Computed values

Task: estimate the PBEsol result for the (11-20) surface of Cd5S3Te2 (R3m) (4.3 Å film).
Answer: surface energy σ 0.25 J m⁻²

Task: estimate the PBEsol result for the (112̄0) facet of ZnSiO₃ (R3m) (7.8 Å thick).
Answer: surface energy σ 0.04 J m⁻²

Task: estimate the EAM (force field) result for the (112̄0) facet of Cu₂Ni₇ (P3̄1m) (6.4 Å thick).
Answer: surface energy σ 3.23 J m⁻²

Task: estimate the HISS result for the (101) facet of Ga₂PdSc₃ (P4/mmm) (6.3 Å thick) (remark: doubtful: it includes the strain energy of another functional's geometry).
Answer: surface energy σ 1.62 J m⁻²

Task: estimate the PET-OMat-S (machine-learned potential) result for the (110) facet of Z phase (CrNbN) (10.6 Å thick).
Answer: surface energy σ 1.59 J m⁻²

Q: What does r2SCAN+SOC give for the (101̄0) facet of CuY₂Mg₃ (P6₃/mmc) (10.2 Å thick) (remark: doubtful: it includes the strain energy of another functional's geometry)?
A: The surface energy σ is 0.96 J m⁻².

Q: What does PBEsol give for the (100) facet of CoLaPO (P4/nmm) (3.9 Å thick)?
A: The surface energy σ is 1.10 J m⁻².

Task: estimate the r2SCAN+D3(BJ)-ATM result for the (100) facet of Ag₄Pd₃ (Immm) (5.6 Å thick).
Answer: surface energy σ 1.63 J m⁻²

Q: What does optB88-vdW give for the (100) facet of PdTi₂Si₂ (P4/mbm) (12.4 Å thick) (remark: doubtful: it includes the strain energy of another functional's geometry)?
A: The surface energy σ is 2.13 J m⁻².

Task: estimate the LDA result for the (110) surface of Co5Ga4Al (P4/mmm) (4.0 Å film) (remark: doubtful: it includes the strain energy of another functional's geometry).
Answer: surface energy σ 2.29 J m⁻²

Task: estimate the r2SCAN result for the (110) facet of BiSnIn (F4̄3m) (10.3 Å thick).
Answer: surface energy σ 0.26 J m⁻²

Task: estimate the PBEsol result for the (010) facet of Ga₆PAs₅ (Cm) (6.0 Å thick).
Answer: surface energy σ 0.75 J m⁻²

Task: estimate the LDA result for the (001) surface of Ag3Al (C2/c) (11.7 Å film) (remark: doubtful: it includes the strain energy of another functional's geometry).
Answer: surface energy σ 1.13 J m⁻²

Task: estimate the HSE06 result for the (001) facet of ULiN₂ (I4₁/amd) (11.0 Å thick) (remark: doubtful: it includes the strain energy of another functional's geometry).
Answer: surface energy σ 0.77 J m⁻²

Task: estimate the r2SCAN result for the (110) facet of AuPt₃ (Pmmm) (9.1 Å thick).
Answer: surface energy σ 1.46 J m⁻²

Task: estimate the PET-OMat-S (machine-learned potential) result for the (001) facet of CoLaO₃ (Pnma) (8.1 Å thick).
Answer: surface energy σ 0.86 J m⁻²

Q: What does HSEsol give for the (111) facet of BiCs₂F₆ (Fm3̄m) (21.5 Å thick) (remark: doubtful: it includes the strain energy of another functional's geometry)?
A: The surface energy σ is 0.04 J m⁻².

Q: What does HSE06 give for the (110) surface of BaCoTaO5 (C2/c) (10.6 Å film)?
A: The surface energy σ is 0.63 J m⁻².

Task: estimate the PET-MAD-S 1.6 (machine-learned potential) result for the (110) facet of Zn₅NbZr₄ (P4/mmm) (7.1 Å thick).
Answer: surface energy σ 1.88 J m⁻²

Q: What does r2SCAN give for the (100) surface of CrCo5 (C2/m) (3.7 Å film) (remark: doubtful)?
A: The surface energy σ is 2.73 J m⁻².

Q: What does HSE06 give for the (112̄0) facet of Ga₄CuNi₂Y (R3̄m) (6.1 Å thick) (remark: doubtful: it includes the strain energy of another functional's geometry)?
A: The surface energy σ is 1.23 J m⁻².

Q: What does HSE06 give for the (001) facet of MgS₂ (Pa3̄) (6.1 Å thick)?
A: The surface energy σ is 0.37 J m⁻².

Task: estimate the Stillinger-Weber (force field) result for the (112̄0) facet of Hg₂Cd₂STe₃ (R3m) (11.2 Å thick).
Answer: surface energy σ 0.50 J m⁻²

Task: estimate the WC result for the (101̄0) facet of K₂HF (R3̄m) (6.7 Å thick) (remark: doubtful: it includes the strain energy of another functional's geometry).
Answer: surface energy σ 0.42 J m⁻²

Task: estimate the PBEsol result for the (110) facet of In₄ZnCa (Cmcm) (13.0 Å thick).
Answer: surface energy σ 0.63 J m⁻²

Q: What does r2SCAN give for the (001) facet of Sn₆Ru₄Ca (I4̄2m) (4.9 Å thick)?
A: The surface energy σ is 1.42 J m⁻².

Q: What does MACE-MPA-0 (machine-learned potential) give for the (100) facet of Ge₂STe (P2₁/m) (11.5 Å thick) (remark: doubtful: the cells may differ in a second way, such as a distortion that only some of them made, so their differences needn't come from the stated change)?
A: The surface energy σ is 0.04 J m⁻².

Task: estimate the r2SCAN result for the (11-20) surface of KCdBiCl6 (P312) (3.5 Å film).
Answer: surface energy σ 0.23 J m⁻²

Task: estimate the r2SCAN+D4 result for the (100) facet of Al₄Ca (I4/mmm) (6.4 Å thick) (remark: doubtful: it includes the strain energy of another functional's geometry).
Answer: surface energy σ 1.00 J m⁻²

Task: estimate the r2SCAN result for the (010) facet of PbCsAs (R3m) (10.9 Å thick).
Answer: surface energy σ 0.32 J m⁻²

Q: What does r2SCAN+rVV10 give for the (11-20) surface of Ru4RhNi (P3m1) (5.3 Å film) (remark: doubtful: it includes the strain energy of another functional's geometry)?
A: The surface energy σ is 3.50 J m⁻².

Q: What does LDA give for the (100) facet of RuTaO₄ (I4₁md) (10.2 Å thick) (remark: doubtful: it includes the strain energy of another functional's geometry)?
A: The surface energy σ is 1.58 J m⁻².